DFT results

ordered CuIn0.5Al0.5S1.5Te0.25Se0.25 (No. 1) was studied in HSE06, where its energy relative to the composition-weighted average of Cu2InAlS3Se and Cu2InAlS3Te in their P1 forms equals 2.914 meV per atom.